Compound; System; Method; Remark; Result
Zn-Hf co-doped wurtzite GaN with 8.33% Zn and 8.33% Hf on the cation sites; single-domain (0001) epitaxial film, -2% biaxial strain, alloy modeled by one Ga₄₀Zn₄Hf₄N₄₈ SQS; r²SCAN; the same calculation in r2SCAN+rVV10 missed its lab check; effective d33 of a film clamped by its substrate, along the film normal 1.93 pm/V
La-doped polar orthorhombic ZrO₂ (Pca2₁) with La on 6.25% of cation sites and charge-compensating vacancies on 1.56% of O sites; (111) layer strained biaxially by +2%, random alloy modelled by a single Zr₃₀La₂O₆₃ SQS, no domain walls, long axis as 1 and polarization direction as 3, fluorite taken as the nonpolar reference; r²SCAN; not checked against measurements; effective d33 of a film clamped by its substrate, along the film normal -1.03 pm/V
wurtzite AlN with Zn on 8.33% of the cation sites and Si on 8.33% of the cation sites; (0001) film at -3% biaxial strain, one quasi-random Al40Zn4Si4N48 cell, single domain; r2SCAN+rVV10; this method missed its lab check; effective d33 of a film clamped by its substrate, along the film normal 1.97 pm/V
wurtzite AlN with O on 6.25% of the anion sites and compensating vacancies on 2.08% of the cation sites; (0001) film at -1% biaxial strain, Al47N45O3 cell, single domain; r2SCAN+rVV10; this method missed its lab check; effective d33 of a film clamped by its substrate, along the film normal 3.30 pm/V
w-ZnO:Be with Be at 25% of cation sites; single-domain (0001) epitaxial film, 0% biaxial strain, alloy modeled by one Zn₃₆Be₁₂O₄₈ SQS; r²SCAN; the same calculation in r2SCAN+rVV10 missed its lab check; effective d33 of a film clamped by its substrate, along the film normal 4.07 pm/V
polar orthorhombic (Pca21) HfO2 with Ti on 12.5% of the cation sites; (111) film at 0% biaxial strain, one quasi-random Hf28Ti4O64 cell, single domain, axis 1 the long one and 3 along the polarization as counted from fluorite; DFT-LDA; not checked against measurements; effective d33 of a film clamped by its substrate, along the film normal -1.49 pm/V
polar orthorhombic (Pca21) ZrO2 with uncompensated vacancies on 3.12% of the O sites; (111) film at +2% biaxial strain, Zr32O62 cell, single domain, axis 1 the long one and 3 along the polarization as counted from fluorite; GGA-PBEsol; not checked against measurements; effective d33 of a film clamped by its substrate, along the film normal -0.72 pm/V
Mg-doped polar orthorhombic ZrO₂ (Pca2₁) with Mg on 3.12% of cation sites and charge-compensating vacancies on 1.56% of O sites; (001) layer strained biaxially by -3%, random alloy modelled by a single Zr₃₁MgO₆₃ SQS, no domain walls, long axis as 1 and polarization direction as 3, fluorite taken as the nonpolar reference; r²SCAN; "not checked against measurements; functionals disagree widely"; effective d33 of a film clamped by its substrate, along the film normal -0.11 pm/V
Al-doped polar orthorhombic ZrO₂ (Pca2₁) with Al on 6.25% of cation sites and charge-compensating vacancies on 1.56% of O sites; (001) layer strained biaxially by 0%, random alloy modelled by a single Zr₃₀Al₂O₆₃ SQS, no domain walls, long axis as 1 and polarization direction as 3, fluorite taken as the nonpolar reference; GGA-PBEsol; not checked against measurements; effective d33 of a film clamped by its substrate, along the film normal -4.56 pm/V
Ca-doped polar orthorhombic Hf₀.₅Zr₀.₅O₂ (Pca2₁) with Ca on 3.12% of cation sites and charge-compensating vacancies on 1.56% of O sites; (001) layer strained biaxially by +1%, random alloy modelled by a single Zr₁₆Hf₁₅CaO₆₃ SQS, no domain walls, long axis as 1 and polarization direction as 3, fluorite taken as the nonpolar reference; GGA-PBEsol; not checked against measurements; effective d33 of a film clamped by its substrate, along the film normal -4.48 pm/V
Zn-Ti co-doped wurtzite AlN with 16.7% Zn and 16.7% Ti on the cation sites; single-domain (0001) epitaxial film, +1% biaxial strain, alloy modeled by one Al₃₂Zn₈Ti₈N₄₈ SQS; r²SCAN; the same calculation in r2SCAN+rVV10 missed its lab check; effective d33 of a film clamped by its substrate, along the film normal 6.72 pm/V
Be-doped polar orthorhombic ZrO₂ (Pca2₁) with Be on 3.12% of cation sites and charge-compensating vacancies on 1.56% of O sites; (111) layer strained biaxially by +2%, random alloy modelled by a single Zr₃₁BeO₆₃ SQS, no domain walls, long axis as 1 and polarization direction as 3, fluorite taken as the nonpolar reference; DFT-LDA; not checked against measurements; effective d33 of a film clamped by its substrate, along the film normal 2.10 pm/V
polar orthorhombic (Pca21) ZrO2 with Ti on 12.5% of the cation sites; (111) film at -2% biaxial strain, one quasi-random Zr28Ti4O64 cell, single domain, axis 1 the long one and 3 along the polarization as counted from fluorite; DFT-LDA; not checked against measurements; effective d33 of a film clamped by its substrate, along the film normal -2.83 pm/V
Ca-doped polar orthorhombic HfO₂ (Pca2₁) with Ca on 3.12% of cation sites and charge-compensating vacancies on 1.56% of O sites; (111) layer strained biaxially by 0%, random alloy modelled by a single Hf₃₁CaO₆₃ SQS, no domain walls, long axis as 1 and polarization direction as 3, fluorite taken as the nonpolar reference; GGA-PBEsol; not checked against measurements; effective d33 of a film clamped by its substrate, along the film normal -1.83 pm/V
w-AlN:Cr with Cr at 16.7% of cation sites; unstressed single-domain crystal, disorder represented by a single Al₄₀Cr₈N₄₈ quasirandom cell; HSE; the same calculation in r2SCAN+rVV10 missed its lab check; d33,f with in-plane substrate clamping, along c 7.71 pm/V
wz-Al₀.₇₅Sc₀.₂₅N with O impurities on 6.25% of anion lattice sites, compensated by vacancies on 2.08% of cation lattice sites; single-domain (0001) epitaxial film, -2% biaxial strain, alloy modeled by one Al₃₅Sc₁₂N₄₅O₃ SQS; DFT-LDA; the same calculation in r2SCAN+rVV10 missed its lab check; effective d33 of a film clamped by its substrate, along the film normal 6.04 pm/V
Sr-doped polar orthorhombic HfO₂ (Pca2₁) with Sr on 3.12% of cation sites and charge-compensating vacancies on 1.56% of O sites; (001) layer strained biaxially by +1%, random alloy modelled by a single Hf₃₁SrO₆₃ SQS, no domain walls, long axis as 1 and polarization direction as 3, fluorite taken as the nonpolar reference; GGA-PBEsol; not checked against measurements; effective d33 of a film clamped by its substrate, along the film normal -4.55 pm/V
HfO₂ in space group Pca2₁ (No. 29); (001) layer strained biaxially by +1%, no domain walls, long axis as 1 and polarization direction as 3, fluorite taken as the nonpolar reference; DFT-LDA; not checked against measurements; effective d33 of a film clamped by its substrate, along the film normal -4.52 pm/V
w-AlN:Lu with Lu at 8.33% of cation sites; single-domain (0001) epitaxial film, -1% biaxial strain, alloy modeled by one Al₄₄Lu₄N₄₈ SQS; r2SCAN+rVV10; this method missed its lab check; effective d33 of a film clamped by its substrate, along the film normal 4.20 pm/V
Gd-doped polar orthorhombic Hf₀.₅Zr₀.₅O₂ (Pca2₁) with Gd on 6.25% of cation sites and charge-compensating vacancies on 1.56% of O sites; (001) layer strained biaxially by -3%, random alloy modelled by a single Hf₁₅Zr₁₅Gd₂O₆₃ SQS, no domain walls, long axis as 1 and polarization direction as 3, fluorite taken as the nonpolar reference; r²SCAN; "not checked against measurements; functionals disagree widely"; effective d33 of a film clamped by its substrate, along the film normal -1.37 pm/V
Ca-doped polar orthorhombic ZrO₂ (Pca2₁) with Ca on 3.12% of cation sites and charge-compensating vacancies on 1.56% of O sites; (001) layer strained biaxially by 0%, random alloy modelled by a single Zr₃₁CaO₆₃ SQS, no domain walls, long axis as 1 and polarization direction as 3, fluorite taken as the nonpolar reference; GGA-PBEsol; not checked against measurements; effective d33 of a film clamped by its substrate, along the film normal -3.84 pm/V
Sb-doped polar orthorhombic Hf₀.₅Zr₀.₅O₂ (Pca2₁) with Sb on 12.5% of cation sites and charge-compensating vacancies on 3.12% of O sites; zero stress, single Hf₁₄Zr₁₄Sb₄O₆₂ SQS, single domain, axis 1 ∥ long axis, axis 3 ∥ P (fluorite reference); GGA-PBEsol; "not checked against measurements; functionals disagree widely"; d33,f with in-plane substrate clamping, along c -6.40 pm/V
Ca-doped polar orthorhombic HfO₂ (Pca2₁) with Ca on 6.25% of cation sites and charge-compensating vacancies on 3.12% of O sites; (111) layer strained biaxially by +2%, random alloy modelled by a single Hf₃₀Ca₂O₆₂ SQS, no domain walls, long axis as 1 and polarization direction as 3, fluorite taken as the nonpolar reference; r²SCAN; not checked against measurements; effective d33 of a film clamped by its substrate, along the film normal 1.36 pm/V
w-GaN:In with In at 16.7% of cation sites; single-domain (0001) epitaxial film, -3% biaxial strain, alloy modeled by one Ga₄₀In₈N₄₈ SQS; GGA-PBEsol; the same calculation in r2SCAN+rVV10 missed its lab check; effective d33 of a film clamped by its substrate, along the film normal 1.26 pm/V
polar orthorhombic (Pca21) HfO2 with Ba on 3.12% of the cation sites and compensating vacancies on 1.56% of the O sites; (001) film at -1% biaxial strain, one quasi-random Hf31BaO63 cell, single domain, axis 1 the long one and 3 along the polarization as counted from fluorite; DFT-LDA; not checked against measurements; effective d33 of a film clamped by its substrate, along the film normal -3.30 pm/V
La-doped polar orthorhombic ZrO₂ (Pca2₁) with La on 12.5% of cation sites and charge-compensating vacancies on 3.12% of O sites; (001) layer strained biaxially by +2%, random alloy modelled by a single Zr₂₈La₄O₆₂ SQS, no domain walls, long axis as 1 and polarization direction as 3, fluorite taken as the nonpolar reference; DFT-LDA; "not checked against measurements; the polar phase is strongly distorted"; effective d33 of a film clamped by its substrate, along the film normal -1.93 pm/V
Zn-Si co-doped wurtzite AlN with 16.7% Zn and 16.7% Si on the cation sites; single-domain (0001) epitaxial film, -2% biaxial strain, alloy modeled by one Al₃₂Zn₈Si₈N₄₈ SQS; GGA-PBEsol; the same calculation in r2SCAN+rVV10 missed its lab check; effective d33 of a film clamped by its substrate, along the film normal 2.28 pm/V
w-ZnO:Mg with Mg at 33.3% of cation sites; single-domain (0001) epitaxial film, -3% biaxial strain, alloy modeled by one Zn₃₂Mg₁₆O₄₈ SQS; r2SCAN+rVV10; this method missed its lab check; effective d33 of a film clamped by its substrate, along the film normal 3.89 pm/V
w-AlN:La with La at 16.7% of cation sites; single-domain (0001) epitaxial film, 0% biaxial strain, alloy modeled by one Al₄₀La₈N₄₈ SQS; DFT-LDA; the same calculation in r2SCAN+rVV10 missed its lab check; effective d33 of a film clamped by its substrate, along the film normal 4.61 pm/V
Hf₀.₅Zr₀.₅O₂ in space group Pca2₁ (No. 29); (111) layer strained biaxially by -1%, random alloy modelled by a single Hf₁₆Zr₁₆O₆₄ SQS, no domain walls, long axis as 1 and polarization direction as 3, fluorite taken as the nonpolar reference; DFT-LDA; not checked against measurements; effective d33 of a film clamped by its substrate, along the film normal -2.21 pm/V
Be-doped polar orthorhombic Hf₀.₅Zr₀.₅O₂ (Pca2₁) with Be on 3.12% of cation sites and charge-compensating vacancies on 1.56% of O sites; (111) layer strained biaxially by 0%, random alloy modelled by a single Zr₁₆Hf₁₅BeO₆₃ SQS, no domain walls, long axis as 1 and polarization direction as 3, fluorite taken as the nonpolar reference; r²SCAN; not checked against measurements; effective d33 of a film clamped by its substrate, along the film normal -1.90 pm/V
polar orthorhombic (Pca21) HfO2 with Ti on 6.25% of the cation sites; (001) film at 0% biaxial strain, one quasi-random Hf30Ti2O64 cell, single domain, axis 1 the long one and 3 along the polarization as counted from fluorite; DFT-LDA; not checked against measurements; effective d33 of a film clamped by its substrate, along the film normal -3.81 pm/V